DFT results

InScN2 in P-4m2 by PBEsol => low-frequency dielectric constant 12.3
zircon-type ScPO4 in I4_1/amd, uniaxial strain ∥ [110]: +1.5% by PBEsol => low-frequency dielectric constant 11.4
cubic CdS in F-43m, (110) biaxial strain, ε∥ = -1.5%, ε⊥ = 0 by PBEsol (remark: doubtful) => low-frequency dielectric constant 9.5 [observed: unstrained CdS (P63mc): static permittivity = 10]
tetragonal BeSe in P4_2/mnm by revPBE+D3(BJ) => low-frequency dielectric constant 7.3
sulvanite-type Cu3TaS4 in P-43m by PBEsol => low-frequency dielectric constant 6.7
beta-Ge3N4 in P6_3/m, initialized in the P63 phase by PBE => low-frequency dielectric constant 10.2 [observed: Ge3N4 (phase not stated): static permittivity = 6.5 (film)]
tetragonal ZrO2, -3% isotropic strain within the (001) plane by PBE => low-frequency dielectric constant 41.5 [observed: unstrained ZrO2 (tetragonal, P42/nmc): static permittivity = 26 (ceramic, 298 K, at 100 kHz)]
wurtzite BP in P6_3mc, +1% isotropic strain within the (0001) plane by PBE => low-frequency dielectric constant 9.2 [observed: unstrained BP (phase not stated): static permittivity = 11 (zero frequency)]